Calculated properties

We ran RPBE on AlCmO3 (space group R-3c, no. 167) (compare: elements) and found that its electronic band gap from the Hammer–Hansen–Nørskov (RPBE) functional is 2.93 eV. When VCo5Pt2 (space group Amm2, no. 38) (compare: mixture) is calculated with RPBE, the electronic band gap from the Hammer–Hansen–Nørskov (RPBE) functional is 0.00 eV. When YAc3Te6 (space group R-3c, no. 167) (compare: mixture) is calculated with RPBE, the electronic band gap from the Hammer–Hansen–Nørskov (RPBE) functional is 1.19 eV. We ran RPBE on germanium difluoride (space group P212121, no. 19) (compare: mixture) and found that its electronic band gap from the Hammer–Hansen–Nørskov (RPBE) functional is 4.47 eV.